When CuCo3Al2 (space group P4/mmm) is calculated with PET-OMat-S (machine-learned potential), the single-crystal elastic constant C44 is 138.2 GPa, the VRH Poisson's ratio is 0.271, the isotropic aggregate VP is 6.458 km/s, the isotropic aggregate VS is 3.622 km/s and the θD from the mean sound velocity is 532.0 K.
We ran PET-OMat-S (machine-learned potential) on Mo8Cr (space group I4/mmm, No. 139) and found that its single-crystal elastic constant C44 is 91.60 GPa, its VRH Poisson's ratio is 0.306, its isotropic aggregate VP is 6.269 km/s, its isotropic aggregate VS is 3.312 km/s and its θD from the mean sound velocity is 443.4 K.
When Hf2ZrTaFe8 (space group P3m1, No. 156) is calculated with SevenNet-0 (machine-learned potential), the single-crystal elastic constant C44 is 47.18 GPa and the VRH Poisson's ratio is 0.344.
When TlAlPo2 (space group I4/mcm, No. 140) is calculated with GGA-PBEsol, the single-crystal elastic constant C44 is 19.67 GPa, the VRH Poisson's ratio is 0.268, the isotropic aggregate VP is 2.386 km/s, the isotropic aggregate VS is 1.344 km/s and the θD from the mean sound velocity is 140.8 K.
We ran Stillinger-Weber (force field) on Cd2ZnS2Te (space group P3m1, No. 156) and found that its single-crystal elastic constant C44 is 29.49 GPa, its VRH Poisson's ratio is 0.293, its isotropic aggregate VP is 4.647 km/s, its isotropic aggregate VS is 2.514 km/s and its θD from the mean sound velocity is 282.9 K.
We ran PET-OMAD-S (machine-learned potential) on TiTa4Mo5 (space group P4/mmm, No. 123) and found that its single-crystal elastic constant C44 is 28.61 GPa, its VRH Poisson's ratio is 0.403, its isotropic aggregate VP is 4.472 km/s, its isotropic aggregate VS is 1.804 km/s and its θD from the mean sound velocity is 240.8 K.
When WRu2Al (space group P4/mmm) is calculated with PET-OMat-S (machine-learned potential), the single-crystal elastic constant C44 is 149.3 GPa, the VRH Poisson's ratio is 0.299, the isotropic aggregate VP is 5.804 km/s, the isotropic aggregate VS is 3.110 km/s and the θD from the mean sound velocity is 426.5 K.
We ran SevenNet-0 (machine-learned potential) on IrPd2AgO6 (space group R3) and found that its single-crystal elastic constant C44 is 18.75 GPa, its VRH Poisson's ratio is 0.415, its isotropic aggregate VP is 4.357 km/s, its isotropic aggregate VS is 1.657 km/s and its θD from the mean sound velocity is 243.9 K.
When Hf2Ir2CoNiAl2 (space group P-4m2, No. 115) is calculated with PET-OMat-S (machine-learned potential), the single-crystal elastic constant C44 is 76.97 GPa and the VRH Poisson's ratio is 0.374.
We ran PET-OMat-S (machine-learned potential) on V2NbTa2C5 (space group I4/mmm, No. 139) and found that its single-crystal elastic constant C44 is 143.5 GPa, its VRH Poisson's ratio is 0.250, its isotropic aggregate VP is 7.374 km/s, its isotropic aggregate VS is 4.256 km/s and its θD from the mean sound velocity is 641.7 K.
When Cd4Al3GaBi4Te4 (space group R3m, No. 160) is calculated with SevenNet-0 (machine-learned potential), the single-crystal elastic constant C44 is 9.37 GPa, the ω_max(Γ) of the simulation cell is 253.0 cm⁻¹, the formation energy referenced to the R3m phases of CdGaBiTe and CdAlBiTe is -0.920 meV/atom, the VRH Poisson's ratio is 0.364, the isotropic aggregate VP is 2.916 km/s and the isotropic aggregate VS is 1.349 km/s.
We ran PET-OMat-S (machine-learned potential) on W2MoCrC4 (space group P-62m, No. 189) and found that its single-crystal elastic constant C44 is 242.4 GPa, its ω_max(Γ) of the simulation cell is 725.0 cm⁻¹, its VRH Poisson's ratio is 0.234, its isotropic aggregate VP is 7.421 km/s, its isotropic aggregate VS is 4.375 km/s and its θD from the mean sound velocity is 669.0 K.
We ran MACE-MPA-0 (machine-learned potential) on YRhNiB2C (space group I-4m2, No. 119) and found that its single-crystal elastic constant C44 is 55.83 GPa, its VRH Poisson's ratio is 0.319, its isotropic aggregate VP is 6.405 km/s, its isotropic aggregate VS is 3.301 km/s and its θD from the mean sound velocity is 484.9 K.
When Hf5Mn4Ru (space group P4/mmm) is calculated with MACE-MPA-0 (machine-learned potential), the single-crystal elastic constant C44 is 72.03 GPa, the VRH Poisson's ratio is 0.255, the isotropic aggregate VP is 4.471 km/s, the isotropic aggregate VS is 2.563 km/s and the θD from the mean sound velocity is 335.3 K.
When CaBiO3 (space group R-3, No. 148) is calculated with PBEsol+D3, the single-crystal elastic constant C44 is 53.55 GPa, the VRH Poisson's ratio is 0.302, the isotropic aggregate VP is 5.322 km/s, the isotropic aggregate VS is 2.833 km/s and the θD from the mean sound velocity is 379.7 K.
When MnAu4Ag (space group P4/mmm, No. 123) is calculated with MACE-MPA-0 (machine-learned potential) (remark: not the ground state), the single-crystal elastic constant C44 is 44.58 GPa and the VRH Poisson's ratio is 0.413.
When CaScSe2 (space group R-3m, No. 166) is calculated with PET-MAD-S 1.6 (machine-learned potential), the single-crystal elastic constant C44 is 53.94 GPa, the VRH Poisson's ratio is 0.254, the isotropic aggregate VP is 5.200 km/s, the isotropic aggregate VS is 2.988 km/s and the θD from the mean sound velocity is 348.1 K.
When LaAg3Zn2 (space group P63/mmc, No. 194) is calculated with PET-OMAD-S (machine-learned potential), the single-crystal elastic constant C44 is 23.04 GPa, the VRH Poisson's ratio is 0.398, the isotropic aggregate VP is 3.393 km/s, the isotropic aggregate VS is 1.398 km/s and the θD from the mean sound velocity is 175.1 K.
When LaTaGe (space group P4/nmm, No. 129) is calculated with MACE-MPA-0 (machine-learned potential), the single-crystal elastic constant C44 is 33.63 GPa and the VRH Poisson's ratio is 0.315.
When RhNiSi4 (space group R-3m, No. 166) is calculated with PET-OMat-S (machine-learned potential), the single-crystal elastic constant C44 is 34.22 GPa, the VRH Poisson's ratio is 0.409, the isotropic aggregate VP is 6.017 km/s, the isotropic aggregate VS is 2.356 km/s and the θD from the mean sound velocity is 327.5 K.
We ran SevenNet-0 (machine-learned potential) on Li2BaSrP2 (space group C2/m, No. 12) and found that its single-crystal elastic constant C44 is 19.98 GPa, its VRH Poisson's ratio is 0.298, its isotropic aggregate VP is 4.676 km/s, its isotropic aggregate VS is 2.507 km/s and its θD from the mean sound velocity is 289.2 K.
When NaCd2InS4 (space group I-42m, No. 121) is calculated with PET-OMAD-S (machine-learned potential), the single-crystal elastic constant C44 is 19.58 GPa, the VRH Poisson's ratio is 0.374, the isotropic aggregate VP is 4.042 km/s, the isotropic aggregate VS is 1.813 km/s and the θD from the mean sound velocity is 206.7 K.
When Cs3Rb2CuBi2 (space group R-3m, No. 166) is calculated with HSE, the single-crystal elastic constant C44 is 3.46 GPa, the VRH Poisson's ratio is 0.300, the isotropic aggregate VP is 2.047 km/s, the isotropic aggregate VS is 1.094 km/s and the θD from the mean sound velocity is 102.3 K.
When PtPdNi2 (space group R-3m) is calculated with EAM (force field), the single-crystal elastic constant C44 is 53.12 GPa, the VRH Poisson's ratio is 0.361, the isotropic aggregate VP is 4.416 km/s, the isotropic aggregate VS is 2.060 km/s and the θD from the mean sound velocity is 291.8 K.